Simulation summary

Formula & Symmetry & Theory & Imaginary part of the interband dielectric function at 3 eV & Imaginary part of the interband dielectric function at 5 eV \\
\hline
SrRhPb & C2/m & r²SCAN & 8.4 & 5.7 \\